Computed values

Calculations on a surface O atom (bonded to Si, and to Hf of the adsorbate; 0.3 Å below the adsorbate-free surface's top heavy atom) beside the adsorbed product of the step O-Hf(NEt2)3* → O-Hf(NHEt)(NEt2)2* + CH2=CH2 (earlier: Hf(NEt2)4 binds at O-H and loses NEt2 as HNEt2) on α-cristobalite SiO2(101) surface with 4.9 single silanol groups per nm² (θ = 0.61 nm⁻²) with r²SCAN on r²SCAN+rVV10 geometries (remark: the product may have lower forms) yield a Q_Bader of O (ground state) of -1.49 e and a Bader charge on O in the core-hole state, including the charge of the hole of -0.84 e.
With r²SCAN on r²SCAN+rVV10 geometries, we obtain for a surface O atom (bonded to H and Al, and to Nb of the adsorbate; 0.5 Å below the adsorbate-free surface's top heavy atom) beside intact adsorbed NbCl5 on amorphous Al2O3 with 7.2 OH groups/nm² (θ = 0.90 nm⁻²) (remark: one small patch, and a learned potential made the glass; the surface is metastable, as it has a lower form) a Q_Bader of O (ground state) of -1.41 e and a Bader charge on O in the core-hole state, including the charge of the hole of -0.90 e.